## CuHg2BS4 in I-4, (100) surface, 13.6 Å film
HSE12+SOC results
conduction band minimum below the vacuum level: 4.96 eV

## Zr2SnPtSe8 in P3m1
r2SCAN+D3(BJ)-ATM results
theoretical largest energy gap near the Fermi level: 0.266 eV
theoretical electronic gap between occupied and empty levels: 0.266 eV

## Ce2Br5 in P21/m, (001) surface, 13.4 Å film
MS1 results
conduction band minimum below the vacuum level: 4.08 eV

## HfFeZn4 in F-43m, Ti-on-Hf substitution, 1 in every 4 substituted
r2SCAN+rVV10 results
remark: doubtful: a missing or small moment may come from starting with too little spin, or none
substitutional energy: 0.37 eV

## HfZrSe3Te in C2/m, atomically thin sheet, 3-layer stack
HSE06+D3 results
conduction band minimum below the vacuum level: 5.08 eV

## ZrNi2Sn(110) in Fm-3m, t_film = 6.6 Å
HSE06 results
electron work function: 4.03 eV

## K2SiAsP in Ima2
PBEsol+D3(BJ) results
atomic volume: 26.2 A^3/atom

## ScZr5Zn4 in P4/mmm, (110) surface, 6.9 Å film
HSE06 results
theoretical VBM–CBM gap: 0.00 eV

## Na10AsPO8Te2 in P-4m2
AM05 results
remark: doubtful: it includes the strain energy of another functional's geometry
mixing energy relative to Na5PO4Te and Na5AsO4Te in the P4/nmm structure: 0.765 meV atom⁻¹

## Mg2PdSn2, (101) film, about 9 Å thick (on the ordered crystal's own axes)
r²SCAN results
electron work function: 3.78 eV

## Ru2BiPb3 in C2/m
HSE06 results
theoretical VBM–CBM gap: 0.00 eV

## SnSi3CGe3(010) in Amm2, t_film = 16.5 Å
HSE06 results
remark: doubtful: it includes the strain energy of another functional's geometry
surface energy per unit area: 0.42 J/m²

## Hf2Sb(001) in I4/mmm, t_film = 9.4 Å
HSEsol results
remark: doubtful: it includes the strain energy of another functional's geometry
surface energy per unit area: 2.69 J/m²

## V5Sn(100) in Cmmm, t_film = 4.3 Å
HSE06 results
remark: doubtful: it includes the strain energy of another functional's geometry
surface energy per unit area: 2.19 J/m²

## Fe4Pt3Ni in P4/mmm, (110) surface, 7.5 Å film
HSE06 results
remark: doubtful: the cells may be in different spin or electronic states, so their differences needn't come from the stated change
density of states within about 0.2 eV of the Fermi energy: 0.278 states/eV per atom
spin polarisation near the Fermi level: -31.66 %
largest on-site spin moment: 3.520 μB

## ZrS2I2 in C2/m, sheet, 1 layer
HSE06+D3 results
conduction band minimum below the vacuum level: 4.30 eV

## Mg3Au4Zn(110) in P4/mmm, t_film = 4.6 Å
rev-vdW-DF2 results
remark: doubtful: it includes the strain energy of another functional's geometry
surface energy per unit area: 0.98 J/m²

## LuCuCoP2 in I-4m2
MACE-MPA-0 (machine-learned potential) results
enthalpy of formation: -0.77 eV atom⁻¹

## Ca3PtGa3Sn2 in P-62m
PBEsol results
density of states within about 0.2 eV of the Fermi energy: 0.299 states/eV per atom
arithmetic mean of the Voigt and Reuss shear moduli: 35.65 GPa
Young's modulus E in the Hill approximation: 89.45 GPa
C11: 91.22 GPa
C12: 41.57 GPa
C13: 42.39 GPa

## CrCo2Zn2 in I4/mmm
HSE06 results
density of states within about 0.4 eV of the Fermi energy: 0.460 states/eV per atom

## CdZnO2 in Pna21
optPBE-vdW results
theoretical min. direct gap: 0.192 eV

## InGaS2 in C2/c
MGGAC results
direction-averaged hole mass mh (harmonic mean): 0.289 m₀

## LaMnF5 in C2/c
r2SCAN+rVV10 results
remark: not the ground state
largest on-site spin moment: 4.372 μB

## Sr2MnZnO2S2 in Cm, neutral Zn vacancy, 32 atoms per supercell
PBEsol results
theoretical electronic gap between occupied and empty levels: 0.000 eV
theoretical largest energy gap near the Fermi level: 0.389 eV

## Al3In5O12 in Imm2
PBEsol results
ε(0): 19.6

## PbCdZn2Se4 in I-4
r2SCAN+SOC results
CBM effective mass: 0.32 m₀

## P2S3 in Pmn2_1, atomically thin sheet, 3-layer stack
MACE-MPA-0+D3(BJ) (machine-learned potential) results
cleaving energy: 0.17 J/m²

## Pb4SnSe2Te3 in C2/m, (010) surface, 4.4 Å film
r²SCAN results
theoretical min. direct gap: 1.525 eV

## RuO2 in Pa-3, Y substituting for Ru, 1 in 8
r2SCAN-L results
remark: doubtful: it includes the strain energy of another functional's geometry
substitutional energy: -5.06 eV

## IrRhNi2Al4 in R-3m, (11-20) surface, 6.2 Å film
HSE06 results
electron work function: 4.94 eV

## Mo4Ru5Rh3Co4 in Fmm2
PBEsol results
theoretical VBM–CBM gap: 0.00 eV

## Ti5GaSb2 in I4/mcm
PET-OMat-S (machine-learned potential) results
arithmetic mean of the Voigt and Reuss shear moduli: 59.51 GPa
Young's modulus E in the Hill approximation: 152.3 GPa
C11: 219.4 GPa
C12: 84.61 GPa
C13: 62.21 GPa
C33: 188.1 GPa